First-principles data

Calculations on Al₃Ga₃As₄Sb₂ (010) (No. 8) (t_film = 12.5 Å) with r²SCAN yield a theoretical band-gap energy of 0.87 eV.
With LDA, we obtain for an atomically thin sheet of vulcanite CuTe (2 monolayers) a theoretical band-gap energy of 0.00 eV.